Simulation summary

At the HSE06 hybrid DFT level, an Au–In defect pair (Au(Si)–In(Si)) in silicon (charge -1, spin 1/2, about Cs symmetry, nucleus: Si with 3 Si at 2.32 to 2.36 Å and 1 Au at 2.38 Å, with the most spin, mean of 2 alike) (remark: the isotropic part lacks core polarization) shows a smallest-magnitude principal value of the ²⁹Si hyperfine tensor of -75.5 MHz, a middle principal silicon-29 HFC value by magnitude of -77.0 MHz and a ²⁹Si principal hyperfine coupling constant of largest magnitude of -144 MHz.
At the r2SCAN meta-GGA level, He at an interstitial site (He(i)) in Ru2Al3 [I4/mmm, no. 139] (in equilibrium with helium at 1 bar, assuming no compound precipitates) (remark: not checked against measurements) shows a log₁₀ solubility of He (He/host atomic ratio) at 100 °C of -65.6, a log₁₀ solubility of He (He/host atomic ratio) at 400 °C of -39.3 and a log₁₀ solubility of He (He/host atomic ratio) at 800 °C of -27.1.
At the HSE06 hybrid DFT level, interstitial hydrogen near the interface between HfSiO4 and Si(001) (6.8 Å into the amorphous HfSiO4 from interface 1, the upper (001) face of Si against HfSiO4, bonded to 1 O at charge +1, bonded to 1 Hf at charge -1) (remark: one site in one model) shows a net spin magnetic moment in charge state +1 of 0.00 μ_B, a H–O bond length, the shortest bond of the H atom, in charge state +1 of 0.963 Å and an atomic charge of H in the intrinsic atomic orbital basis, charge state +1 of 0.41 e.
According to r²SCAN molecular dynamics, one impact of a neutral 25 eV Br atom on bare (-111)-oriented monoclinic HfO2 surface (at normal incidence, lateral offsets 0.80 Å from O (1.2 Å down from the top) and 1.59 Å from Hf (1.2 Å down from the top), surface at 0 K, at F_max on the projectile) (remark: one trajectory, not a mean) has a force acting on the projectile of 27.0 eV/Å, a distance r from the incident particle to the nearest O atom of 1.80 Å, a projectile position along the inward surface normal, with the highest host atom as zero of 0.21 Å and an Ek(projectile) of 9.06 eV.
According to r2SCAN meta-GGA, a Zn atom (neighbours O at 1.87, 1.94 and 1.95 Å; nearest metal Zn at 2.79 Å; 2.41 Å from the defect) at an O vacancy (charge +2; the missing O was bonded to 4 Zn; nearest metals Zn at 2.1 Å, Zn at 2.4 Å, Zn at 2.5 Å, Zn at 2.5 Å and Zn at 3.0 Å) in a-GaZnO (Ga:Zn = 1:5) (remark: such values missed their lab check; a learned potential made the glass) has a ⁶⁷Zn NQCC (C_Q) of 48.6 MHz and an electric field gradient asymmetry parameter of 0.49.
According to r2SCAN meta-GGA, C migration by the interstitial mechanism in Au [Fm-3m] (at the highest saddle for diffusion in three dimensions, C next to 3 Au) has an energy ħω of the lower of the two C modes transverse to the diffusion path (frozen lattice) of 67 meV and an energy ħω of the higher of the two C modes transverse to the diffusion path (frozen lattice) of 67 meV.
At the HSE06 hybrid DFT level, Sc incorporated on the Y sublattice (Sc(Y)) in bixbyite yttrium oxide (ground-state structure at each charge state q) (remark: not checked against measurements) shows a (+/0) thermodynamic transition level above the valence band edge of 0.26 eV, a pressure coefficient of the (+1/0) charge transition level with respect to the valence band edge of -12 meV/GPa and a pressure coefficient of EC − ε(+1/0) of 41 meV/GPa.
At the HSE06 on r²SCAN+rVV10 geometries level, polar orthorhombic (Pca21) HfO2 with Gd on 6.25% of the cation sites and compensating vacancies on 1.56% of the O sites ((111) film at -2% biaxial strain, one quasi-random Hf30Gd2O63 cell, uniform polarization reversal with oxygen crossing the cation planes, through Pbcm) (remark: not checked against measurements) shows a barrier height for polarization switching of 171.8 meV per formula unit.